Computed values

## atomic H on the stepped Ir(211) surface, 1.4 H atoms/nm², most stable site
r2SCAN+rVV10 on rescaled rev-vdW-DF2 geometries results
remark: the same calculation in rev-vdW-DF2 missed its lab check on pure metals
adsorption energy (H taken from gaseous ½ H2, negative if exothermic): -0.89 eV

## adsorbate-free In2O3(111) (bixbyite), reaction In(CF3COO)3* + 3 H* (on O) → In vacancy holding 3 H + In(CF3COO)3(g) at a top In atom (originally bonded to 5 O), 1.78 nm² cell
HSE06-D3(BJ)//r2SCAN+rVV10 results
remark: not checked against measurements; a state may be metastable
desorption energy of the etch product: 4.58 eV

## wurtzite AlN with Sc on 33.3% of the cation sites, with the dopants filling adjacent basal planes in turn, stress-free, Al32Sc16N48 cell, uniform polarization reversal through the layered hexagonal structure
HSE06 on r2SCAN+rVV10 geometries results
remark: not checked against measurements
switching barrier: 94.1 meV per formula unit

## the reaction Mo((CH3)3CN)2(N(CH3)2)2* → Mo((CH3)3CN)2(CH3NCH2)(N(CH3)2)* + H* on Mo/N-terminated β-Mo2N(001)
rev-vdW-DF2 results
remark: this method puts whole depositions too far uphill; the program warned about an electronic state
reaction energy (each species adsorbed separately): -0.10 eV

## amorphous AlN, reaction Al-N + H2 → Al-H + H-N of one molecule with one Al-N bond, mean over 3 typical bonds
PBE0-D3(BJ) on r2SCAN+rVV10 geometries results
remark: the same calculation in r2SCAN+rVV10 missed its lab check on reaction energies; a learned potential made the glass; the search is unsure in glasses with a metal; many such bonds gave no path; at some sites the attacked bond doesn't fully break; at some sites it includes a lasting rearrangement of the glass
reaction energy (from the free gas and the empty glass, negative if favourable): 0.75 eV

## hafnium tin carbide MAX phase, r2SCAN structure
HSE06 + Boltzmann transport with a constant mean free path results
remark: the same calculation in r2SCAN missed its lab check
ordinary weak-field Hall coefficient at 295 K (negative if electron-like) (field along a): -1.47 ×10⁻¹⁰ m³/C
ordinary weak-field Hall coefficient at 295 K (negative if electron-like) (field along c): -1.24 ×10⁻¹⁰ m³/C
ordinary weak-field Hall coefficient at 295 K (negative if electron-like) (averaged over directions): -1.40 ×10⁻¹⁰ m³/C

## bare, distorted (100) surface of cubic TaN, surface Ta atom (bonded to 4 N, and to N of the adsorbate; 0.5 Å below the adsorbate-free surface's top heavy atom) beside intact adsorbed HfCp(NMe2)3, coverage 0.65 per nm²
PBEsol ΔSCF on r2SCAN+rVV10 geometries results
remark: its lab check passed, but had no case like this; the thin slab distorts; the surface is metastable, as it has a lower form; the slab is probably too thin, so it may be 0.4 eV off; a bond of the surface opens
core-level Ta 4f7/2 binding-energy shift (relative to the substrate's own line): -0.65 eV

## the aqueous equilibrium [As(OH)3] ⇌ [AsO(OH)2]⁻ + H⁺
ωB97M-V/C-PCM//B3LYP-D4 with no outer waters and a literature proton hydration energy results
remark: the same calculation in ωB97M-V/SMD missed its lab check
pKa at 25 °C: 13.9